First-principles data

BEEF-vdW gives the Ti-V-Ni-Zn compound TiV3NiZn (No. 139) (remark: doubtful: the cell and its end members may not have kept one structure) a ΔE_mix vs. P4/mmm Ti4NiZn and P4/mmm V4NiZn of 45.47 meV per atom.